First-principles data

DFT-r2SCAN gives chlorine incorporated on the oxygen sublattice in bixbyite indium sesquioxide [Ia3̄, #206] (defect charge of +1) a Bader charge of In (one atom 2.4 Å from the defect's centre) of 1.89 e, a Bader charge of In (mean over 2 atoms 2.5 Å from the defect's centre) of 1.90 e, a Bader charge of In (one atom 2.6 Å from the defect's centre) of 1.90 e, a Bader charge of O (one atom 2.7 Å from the defect's centre) of -1.28 e, a Bader charge of O (one atom 2.8 Å from the defect's centre) of -1.28 e and a Bader charge of O (one atom 2.9 Å from the defect's centre) of -1.28 e.

r²SCAN on r²SCAN+rVV10 geometries gives a surface In atom (bonded to 5 O; 1.4 Å below the surface's top heavy atom) of amorphous InGaZnO₄ with 6.9 OH groups/nm² (remark: one small patch, and a learned potential made the glass; the surface is metastable, as it has a lower form) a Bader charge of In (ground state) of 1.95 e and a Bader charge of In (with the core hole, counting its charge) of 2.39 e.